First-principles data

Calculations on Al4AsPSb2 (P1) with HSE06@PBE yield a computed band gap of 1.40 eV.
Calculations on ordered InAl0.5Ga0.5O3 (R3) (-3% biaxial strain in the (0001) plane, other dimensions held) with HSE06@PBE yield a computed band gap of 3.93 eV.
With rSCAN, we obtain for MgZnO2 (R-3m) a computed band gap of 3.39 eV. Measurements on Mg0.5Zn0.5O (alloy) find a band gap of 4.5 eV (film).
Calculations on titanium oxide (TiO2) (P3221) with r2SCAN yield a computed band gap of 3.78 eV. In the lab, TiO2 (phase not stated) shows a band gap of 3.05 eV (above 800 K).